| formula | space group | system | method | remark | result |
|---|---|---|---|---|---|
| CdZn3O4 | I-42m | (100) surface, 7.0 Å film | SevenNet-l3i5 (machine-learned potential) | - | surface energy 1.66 J m⁻² |
| Fe2Ni3Cu | P4/mmm | (110) surface, 10.5 Å film | r2SCAN+rVV10 | doubtful: it includes the strain energy of another functional's geometry | surface energy 2.70 J m⁻² |
| VIr<sub>3</sub> | Pm-3m | W substitutional on vanadium, 1 in 8 | r²SCAN | - | electronic DOS in a window of about ±0.4 eV centered on the Fermi energy 0.593 states/eV per atom |
| Bi<sub>2</sub>OS<sub>2</sub> | C2/m | - | r2SCAN+D3(BJ) | doubtful | harmonic average of the effective mass of holes over crystal directions 1.831 mₑ |
| Ca<sub>3</sub>Zr<sub>3</sub>Te<sub>3</sub>S<sub>2</sub>O<sub>16</sub> | P1 | middle pair | HSE06 | - | calculated max. energy gap near E<sub>F</sub> 2.910 eV; calculated energy gap between occupied and unoccupied states 2.910 eV; defect pairing energy (negative when pairing is favourable) -0.130 eV |
| Zr<sub>3</sub>NbTi<sub>2</sub>Ge<sub>4</sub> | Amm2 | - | TPSS | doubtful: it includes the strain energy of another functional's geometry | E<sub>f</sub> -0.79 eV atom⁻¹ |
| KAgHfF6 | P312 | neutral He interstitial, 27-atom cell | r²SCAN | - | maximum host-atom displacement 0.208 Å |
| HfSTe | Pm | - | r2SCAN+D3(BJ) | - | volume 27.0 Å³/atom |
| ScPdSi(001) | Pnma | 11.2 Å film | r²SCAN | - | electronic DOS in a window of about ±0.2 eV centered on the Fermi energy 0.679 states/eV per atom |
| ordered Ge<sub>3.5</sub>Si<sub>1.5</sub>C<sub>2</sub> | Cm | neutral Ge antisite on the Si site (next to 3 Ge and 1 Si), 42-atom cell, from the pure elements | PBEsol | - | formation enthalpy 0.19 eV |
| CaAsSe<sub>3</sub> | P1 | - | HSE06 | - | calculated max. energy gap near E<sub>F</sub> 1.481 eV; calculated energy gap between occupied and unoccupied states 1.481 eV |
| Ga2AlB2P5 | Cm | Cd substituting for Ga (site 2 of 2), 1 in 10 | N12 | doubtful: it includes the strain energy of another functional's geometry | energy of substitution 1.70 eV |